## CsAlAs2S5 (C222_1)
r2SCAN+rVV10 results
net magnetic moment: 0.00 μB per atom

## Eu6N3Br2F (P-3m1)
r2SCAN+rVV10 results
formation energy: -1.87 eV per atom

## tantalum niobium sulfide TaNb2S6 (P-31m)
DFT (PBE) results
net magnetic moment: 0.00 μB per atom

## thallium copper iron oxide Tl4Cu2Fe4O9 (P-1)
DFT (r2SCAN) results
computed least direct gap: 1.90 eV